Simulation summary

HSE06 run on O vacancy near the o-HfO2(100)/a-SiO2 interface, at a depth of 4.6 Å in amorphous SiO2 from interface 2, 2-fold coordinated by Si (remark: one site in one model) finished: M_tot (spin) for charge state +2 = 0.00 Bohr magnetons, shortest Si-Si distance across the vacancy in charge state +2 = 5.24 angstrom
PBEsol run on clean Si(001)-2×1, band of the symmetric Sn-H stretch of SnH2 bonded to Ge (one mode per cell) at the reacting site after the step SnH4(g) → SnH3* + H* (at neighbouring atoms of two dimers in one row (bare Si and bare Ge)), 2.4 nm² cell (remark: not checked against measurements; the product may have lower forms) finished: per-cell infrared absorption intensity for light polarized normal to the surface = 62 km/mol
r²SCAN + harmonic transition-state theory run on near-interfacial In DB backed by one O and two P in the Al2O3/InP(001) heterostructure (In-terminated substrate), 0.4 Å into the InP from interface 2, the lower cation-terminated (001) face of InP against Al2O3, total charge +1, reaction: In-H + H in a bond of the channel → bare In + H2 (remark: one path at one site in one model; the bonds that change differ from those named; only H's modes are counted; no tunnelling; not checked against measurements) finished: reverse H/D kinetic isotope effect at 125 °C = 4.3, reverse H/D kinetic isotope effect at 400 °C = 2.7
DD-PBE0 on HSE06 geometries run on cubic yttrium sesquioxide (#206), complex formed by a Hf-on-Y substitution and a Ca-on-Y substitution, charge -1, spin 1/2, on the Y site with 6 O at a mean 2.28 Å and the Y site with 6 O at a mean 2.28 Å, about C1 symmetry, nucleus: Y with 6 O at 2.24 to 2.38 Å, 3.79 Å from the atom with the most spin (remark: hardly checked against measurements for such a metal; the orbital term is left out, and may be large; the isotropic part lacks core polarization) finished: isotropic HFCC of ⁸⁹Y = -21.2 MHz, ⁸⁹Y dipolar hyperfine coupling constant T (A∥ = A_iso + 2T) = -2.69 MHz
G0W0@ωB97X-D3(BJ)//ωB97X-D3(BJ) run on gaseous SnF3(NH2), name: amidotrifluorotin finished: electron binding energy of occupied level 1, numbered downward from the highest with degenerate levels taken together = 11.8 eV
r²SCAN ΔSCF on HSE06 geometries run on commensurately strained Al0.25Ga0.75N on (0001) GaN, Ga atom (bonded to 1 H at 1.83 Å and 4 N at 1.97 to 2.03 Å; bonded to the added H; 6.1 Å into the GaN from the interface at the Ga face (0001) of GaN) at interstitial H (charge -1; 5.5 Å into the GaN from the interface at the Ga face (0001) of GaN) in a stack (remark: atoms' shifts narrowly missed their lab check; one small model of the interface; the alloy is an ordered stand-in) finished: Ga 2p XPS chemical shift relative to the average binding energy inside defect-free GaN = -0.70 eV
r²SCAN on HSE06 geometries run on hexagonal lanthanum sesquioxide, Co-on-La substitution, charge 0, spin 2, about Cs symmetry, nucleus: La with 7 O at 2.33 to 2.76 Å, 3.34 Å from the atom with the most spin, mean of 2 alike finished: net spin within the atom's Voronoi cell = 0.001 electrons
r2SCAN run on wurtzite aluminium nitride (#186), W-on-Al substitution, spin state with total moment 2 μB for defect charge +1 and 3 μB for defect charge 0 (remark: the spin is unsure; the carrier changes its orbital on the way; from an extrapolated curve; such barriers missed their lab check, and real ones can be far lower) finished: height of the crossing point above the initial-state minimum in the configuration coordinate diagram, electron capture at q = +1 = 0.11 eV, ΔEb for hole capture, q = 0 (classical, from potential energy curves along the configuration coordinate) = 1.86 eV
rev-vdW-DF2//r²SCAN+rVV10 run on CaF2 (111) surface, ligand transfer F* + HCl → Cl* + HF, which hands Cl to a top Ca atom (originally bonded to 7 F), A = 1.52 nm² per surface cell (remark: not checked against measurements) finished: adsorption energy before reaction (negative if bound) = -0.33 eV, energy of the separated products relative to the separated reactants = -0.11 eV, reaction energy from the separated reactants to the adsorbed products, before desorption = -0.49 eV, product desorption energy = 0.37 eV
r2SCAN run on I-doped SnO2 (P42/mnm, 1.04% of O sites substituted, 5.7×10²⁰ cm⁻³), periodic charge-neutral dopants, lattice of the undoped crystal from r2SCAN, site point group m, no spin-orbit coupling (remark: the same calculation in HSE06 missed its lab check; another form is close in energy, and other methods may prefer it) finished: band-filling shift of the absorption edge for as many electrons in the rigid bands of the dopant-free host = 1.027 eV, m*_opt (undoped host, rigid bands, same electron concentration) = 0.344 m_e, unscreened plasma energy of the undoped host in the rigid-band approximation at the same electron concentration = 1.52 eV
rev-vdW-DF2 run on TiF4(ads) → TiF3(ads) + F(ads) on C54 TiSi2(111) (Si termination, CH3 precoverage 8.8 nm⁻²), lateral cell area: 1.36 nm² (remark: the surface itself rearranges; the layer rearranges into a higher form than its reference, and a lower one may exist; may include a further rebuilding of the surface; DFT didn't follow the whole path) finished: length of the breaking Ti-F bond in the transition state = 2.79 angstrom, TS imaginary mode frequency with a frozen slab (absolute value) = 14 cm^-1, q_Bader(ads) at the TS = -0.74 e, zero-point vibrational energy correction to the forward reaction barrier = 0.00 eV
r²SCAN+rVV10//rev-vdW-DF2 run on conversion of adsorbed CH3OH to adsorbed CH3O plus adsorbed hydrogen on Rh(211) covered beforehand by 1.7 hfac per nm², 1.78 nm² cell, hfac: hexafluoroacetylacetonate (remark: the same calculation in rev-vdW-DF2 missed its lab check on clean surfaces' barriers; the layer has a lower arrangement that the search missed; the search may have missed a lower arrangement of the layer; the slab's lower magnetic state isn't used) finished: reaction barrier measured from the adsorbed reactant = 1.11 eV, Ea of the reverse step, with the products adsorbed apart as the reference = 1.26 eV
harmonic transition-state theory on rev-vdW-DF2 run on SiH4(ads) → SiH3(ads) + H(ads) on Si-terminated CoSi2(111), CH2CHCH2-precovered at 6.3 nm⁻², lateral cell area: 1.12 nm² (remark: this method missed its lab check on clean surfaces' barriers; the surface itself rearranges; the barrier may be too high, as the path starts above the reactants' lowest state; the layer rearranges into a higher form than its reference, and a lower one may exist; the search may have missed a lower arrangement of the layer; the barrier may be too low, as DFT didn't follow the whole path) finished: log10(k1/s⁻¹), forward step, T = 200 °C = -12.9, log10(k1/s⁻¹), forward step, T = 300 °C = -8.8, log10(k1/s⁻¹), forward step, T = 400 °C = -5.8
r2SCAN run on a Si vacancy near the interface of Si4O5N2 on Si(001), 2.1 Å into the Si from interface 1, at a site bonded to 4 Si (remark: one site in one model; one charge is only metastable; a nearby site is lower; a lower state of another sort isn't counted; a broken-symmetry spin state; the same calculation in HSE06 missed its lab check) finished: +1/0 CTL with respect to the VBM of Si = -0.03 eV
HSE06//r²SCAN+rVV10 run on initially bare α-MoO3(010) slab carrying 7.0 adsorbed HF per nm², removal of one surface atom as H2O(g), A = 1.29 nm² per surface cell (remark: not checked against measurements; a rebuilt layer, which a real surface needn't reach; an upper bound; the slab may be too thin) finished: removal energy of the most easily removed site found, with surface species providing any ligands = 0.80 eV
HSE06 run on V_O+H near the SiO2/relaxed Si0.25Ge0.75(001) interface, 0.0 angstroms inside the SiO2 (amorphous) from interface 1 (remark: one site in one model; this method missed its lab check) finished: one third of the trace of the 73Ge hyperfine tensor A, atom with the most spin, charge state 0 = -131.0 MHz
PBEsol run on c-boron monoarsenide, Co interstitial, at the global minimum of its migration energy profile (remark: not checked against measurements) finished: V_rel (q = 0) = 7.3 Å³
r2SCAN run on amorphous In-Ga-Zn oxide (In:Ga:Zn = 2:1:2), O atom (bonded to 3 In and 1 Zn; 3.31 Å from the defect) at an O vacancy (charge +2; the missing O was bonded to 2 In, 1 Ga and 1 Zn; nearest metals Ga at 2.1 Å, Zn at 2.4 Å, In at 2.4 Å, In at 2.7 Å and Ga at 3.0 Å) (remark: not checked against measurements; a learned potential made the glass; includes a lasting rearrangement of the glass; without the cell's charged background, about 0.2 eV higher per unit of positive charge; with the core hole its sign may differ) finished: O 1s XPS binding energy shift (initial-state approximation) referenced to the mean of all O sites in the defect-free film = 0.32 eV, ΔEB(O 1s, initial state) with respect to the same site in the defect-free cell = -0.04 eV
PBEsol on HSE06 geometries run on rutile SnO2 (P42/mnm), In on Sn's site, charge 0, spin 1/2, about Cs symmetry, nucleus: Sn with 6 O at 1.99 to 2.15 Å, 2.15 Å from the atom with the most spin finished: net spin within the atom's Voronoi cell = -0.005 electrons
RPBE run on monoclinic cobalt monogermanide (remark: not checked against measurements) finished: Fermi surface area (both spin channels included) = 24.6 Å⁻², mean Fermi velocity vF = 4.25 ×10⁵ m/s, g(EF), electronic density of states per atom at the Fermi level = 0.566 states/(eV atom)
LAK on r²SCAN geometries run on amorphous InGaZnO4 with a low mass density of 5.53 g cm⁻³, In atom (bonded to 5 O; 3.87 Å from the defect) at an O vacancy with one H 2.2 Å away (charge -1; as H on metal; the missing O was bonded to 2 In and 1 Ga; the metals nearest to the vacant site are In at 1.4 Å, In at 1.9 Å, Ga at 2.9 Å, Zn at 3.0 Å and Ga at 3.1 Å) (remark: such values missed their lab check, which had only other elements; a learned potential made the glass; it may ionize in a larger cell; metals trap two of the electrons, and in HSE06 such forms are almost never as stable as charge +1) finished: C_Q (e²qQ/h) of ¹¹⁵In = -245 MHz
RPBE at r²SCAN's lattice run on zinc-blende GaAs (F-43m), Si on As's site next to a vacancy of Ga, charge -2, C3v symmetry finished: mean Si–Ga distance over 3 neighbors of the defect Si atom in a 64-site cell with one k-point = 2.425 angstrom
HSE06//r²SCAN+rVV10 run on diamond(100)-(2×1) whose dimer atoms each carry one H, with 2.0 HCl adsorbed per nm², A = 1.01 nm² per surface cell (remark: a rebuilt layer, which a real surface needn't reach; r2SCAN+rVV10 missed its lab check on level shifts) finished: vacuum-referenced VBM of the slab's upper half = -5.61 eV, LUMO energy of the top half of the slab with respect to the vacuum level = -0.94 eV
PBEsol on r²SCAN geometries run on AlTi2C (#194), vacancy-assisted Au migration, Al-site substitutional–vacancy pair, vacancy also on the Al site (remark: not checked against measurements; activation energies built on it missed their lab check) finished: migration barrier within the (001) plane = 0.94 eV, highest saddle-point energy for solute jumps, relative to the most stable solute–vacancy pair = 0.32 eV